Computed values

At the transition-state theory on rev-vdW-DF2//r2SCAN+rVV10 level, the etch step (*O)3SiH + HCl(g) → (*O)2SiHCl + *OH (HCl breaking the Si-O back bond) on α-cristobalite SiO2(101) with 4.9 Si-H per nm² (1.63 nm² cell) (remark: r2SCAN+rVV10 missed its lab check on barriers) shows a log10(r/s⁻¹) for barrier crossing per vacant site from the gas at 1 Torr and 25 °C of -16.1, a log10(r/s⁻¹) for barrier crossing per vacant site from the gas at 1 Torr and 250 °C of -8.2, a log10(r/s⁻¹) for barrier crossing per vacant site from the gas at 1 Torr and 600 °C of -4.0, a log10 of the forward rate constant (s⁻¹) at 25 °C, starting from the adsorbed reactant of -10.5 and a log10 of the forward rate constant (s⁻¹) at 250 °C, starting from the adsorbed reactant of -1.1.
At the transition-state theory on r2SCAN+rVV10 level, the reaction SiH3CH3(g) → SiH2CH3* + H* (dissociative adsorption) at two neighbouring atoms of a step's edge (bare Si and bare Si) on otherwise hydrogen-terminated Si(001) 2x1 surface with non-rebonded SB-type steps (surface cell area 4.73 nm²) (remark: this method missed its lab check on barriers; a spin crossing wasn't calculated) shows a log10(rate/s⁻¹) per free site from the gas at 1 Torr, 400 °C of 2.3, a log10(rate/s⁻¹) per free site from the gas at 1 Torr, 600 °C of 2.2, a log10(rate/s⁻¹) per free site from the gas at 1 Torr, 800 °C of 2.2, a log10(rate/s⁻¹) per free site from the gas at 1 Torr, 1000 °C of 2.2, a base-10 logarithm of the rate constant (s⁻¹) at 400 °C, with the adsorbed state as the initial state of 11.4 and a base-10 logarithm of the rate constant (s⁻¹) at 600 °C, with the adsorbed state as the initial state of 11.6.